MnO (space group R-3m), neutral oxygen self-interstitial, calculated in a cell of 28 atoms by r2SCAN → total spin magnetic moment of the cell 2 Bohr magnetons, largest local spin magnetic moment μ_spin 4.449 Bohr magnetons
4H-SiC (space group P63mc), N substituting for C (site 2 of 2), 6.25% N by PBE+D3(BJ) (remark: doubtful) → total spin magnetic moment of the cell 0.186 Bohr magnetons, largest local spin magnetic moment μ_spin 0.011 Bohr magnetons
HfSnSe4 (space group P-3m1), neutral Hf vacancy, 24-atom cell by PBE+D3(BJ) (remark: doubtful) → total spin magnetic moment of the cell 0.335 Bohr magnetons, largest local spin magnetic moment μ_spin 0.035 Bohr magnetons
ordered Sc0.75In0.25N (space group I4/mmm), neutral indium vacancy defect, calculated in a cell of 32 atoms by LDA (remark: doubtful) → total spin magnetic moment of the cell 0.000 Bohr magnetons, largest local spin magnetic moment μ_spin 0.000 Bohr magnetons